Formula	System	Functional	Remark	Result
the reaction Ru(dmpd)2* → Ru(CH3C(CH)CHC(CH2)CH3)(dmpd)* + H* on Ru(0001) precovered with 7.5 NH per nm²	1.59 nm² cell, dmpd: 2,4-dimethylpentadienyl	RPBE//rev-vdW-DF2	the barrier may be too high, as the path starts above the reactants' lowest state; the reactant is unbound in this method, so this means little	E$_{a}$ from the adsorbed reactant 1.46 eV
the reaction CH3OH* → CH2OH* + H* on Mo(110) precovered with 2.7 CH2CHCH2 per nm²	1.12 nm² cell	RPBE//rev-vdW-DF2	-	E$_{a}$ from the adsorbed reactant 0.94 eV; activation energy of the reverse reaction from the separately adsorbed products 1.01 eV; change in transition-state energy from the clean surface, with both energies relative to the gas 0.34 eV